Computed values

Task: estimate the HSE06 on r2SCAN geometries result for an O atom (neighbours In at 2.05 Å (which has 4 O), Zn at 2.10 Å (4 O), Zn at 2.11 Å (4 O), In at 2.19 Å (5 O); 2.87 Å from the defect) at an O vacancy (charge +1; the missing O was bonded to 4 In; nearest metals In at 2.1 Å, In at 2.3 Å, In at 2.4 Å, In at 2.4 Å and Zn at 3.3 Å) in amorphous In-Zn oxide (In:Zn = 1:1) (remark: not checked against measurements; a learned potential made the glass; it may ionize in a larger cell; this form is never the stable one in HSE06).
Answer: ¹⁷O isotropic hyperfine coupling constant -38.8 MHz, smallest-magnitude principal component of the oxygen-17 hyperfine interaction -32.3 MHz, ¹⁷O hyperfine principal value (intermediate in magnitude) -32.6 MHz and ¹⁷O hyperfine coupling A_zz (largest-magnitude principal value) -51.6 MHz

Task: estimate the r2SCAN+rVV10 result for one Ga atom on free-standing monolayer 1H-MoS2 with O in place of one S of the upper face (remark: this method missed its lab check).
Answer: binding energy at the global-minimum site with respect to the free atom, positive if bound 1.88 eV, saddle-point energy for permeation relative to the free atom 3.44 eV, energy at the most stable site relative to bulk Ga 1.15 eV, transition-state energy of through-layer migration, bulk gallium as reference 6.47 eV, energy relative to an adatom on the pristine sheet at its deepest site -0.46 eV and energy difference between the penetration transition state and an adatom on the pristine sheet, positive if the transition state is higher 4.85 eV

Q: What does LAK give for Al on Mo's site in a stack of amorphous Al2O3 between Mo(110) electrodes (in the electrode's outer plane at interface 1, at a site bonded to 3 Al + 10 Mo, 8.9×10¹³ per cm²) (remark: one site in one model; unstable Bader basins)?
A: The QTAIM atomic charge of Al is 0.80 e.

Task: estimate the HSE06 on r2SCAN geometries result for a Ga atom (bonded to 5 O; 3.71 Å from the defect) at interstitial H (charge -1; as H on metal; nearest metals Zn at 1.7 Å, Zn at 1.7 Å, In at 2.6 Å, Ga at 3.3 Å and Zn at 3.3 Å) in amorphous InGaZnO4 (remark: such values missed their lab check; a learned potential made the glass; usually not the lowest form at this charge).
Answer: ⁷¹Ga C_Q 10.1 MHz

Q: What does HSE06 at r2SCAN's lattice give for interstitial Si in diamond cubic Si [Fd-3m] (charge +2, Td symmetry)?
A: The mean Si–Si distance (defect Si to 4 neighbours, 64-site cell, 1 k-point) is 2.464 Å.

Q: What does r²SCAN give for interstitial O at the 30° Shockley partial in germanium (Ge) [Fd-3m] (Burgers vector 1/6⟨112⟩, line along ⟨110⟩, glide plane (111), core structure: glide set, with its core atoms paired along the line, one defect per 16.1 Å of line)?
A: The nearest-neighbor distance of O in bulk, q = 0 is 1.77 Å, the Löwdin partial charge of O in the bulk for the 0 charge state is -0.75 e and the ΔV_rel (bulk, q = 0) is 13.6 Å³.

Q: What does r2SCAN with HSE06 band edges give for a copper interstitial defect in cubic yttrium(III) oxide [Ia-3] (remark: a lower state may be missing; the guest may have taken a host atom's site; the carriers may be the host's own; a further charge may be stable)?
A: The lowest stable charge state is -1 e.

Q: What does ωB97M-V//ωB97X-D3(BJ) give for the gas-phase dissociation AlMe(NH2)⁻ → Al(NH2) + CH3⁻ (remark: not checked against measurements)?
A: The energy of dissociation at 0 K is 2.46 eV.